Calculated properties

According to DFT-HSE06, neutral Vac_Nb (next to 5 Al, 7 Co and 4 Nb) in NbCoAl [Amm2, orthorhombic] (36-atom host supercell, chemical potentials taken from the elemental phases) (remark: doubtful: it includes the strain energy of another functional's geometry) has a defect formation enthalpy ΔH_f of 2.98 eV.
At the MACE-MPA-0 (machine-learned potential) level, neutral Vac_Ga in Sr3GaO [Pm-3m, cubic] (40-atom host supercell, chemical potentials taken from the elemental phases) shows a defect formation enthalpy ΔH_f of 1.33 eV.
At the PET-OMat-S (machine-learned potential) level, Ag_Fe in Ti2MnFePt2Al2 [P-4m2, tetragonal] (1 out of 4) shows a substitution energy E_sub of 0.96 eV.
According to DFT-r2SCAN, Mn_Sb in Sc3Sb2Te [C2/m, monoclinic] (1 out of 10) has a DOS near E_F (about ±0.4 eV) of 0.350 states/eV per atom.